Si-I, Ga-vacancy complex (Vac_Si–Ga_Si), charge -1, spin 1, about C3v symmetry, nucleus: Si with 4 Si at 2.36 to 2.37 Å, 3.97 Å from the atom with the most spin, mean of 6 alike
functional: r²SCAN on HSE06 geometries
remark: the isotropic part lacks core polarization
isotropic ²⁹Si hyperfine coupling a: -13.0 MHz
axial ²⁹Si hyperfine coupling b (A∥ = a + 2b): -2.02 MHz